{"formula": "Rh(Me-amd)(CO)2 adsorbed on Rh(111) precovered with 7.6 CO per nm²", "case": "1.57 nm² cell, Me-amd: N,N'-dimethylacetamidinate", "xc": "rev-vdW-DF2", "Rh-N bond length within the adsorbate [Å]": 2.03, "Rh-O bond length within the adsorbate [Å]": 2.10, "longest C-O bond length within the adsorbate [Å]": 1.24}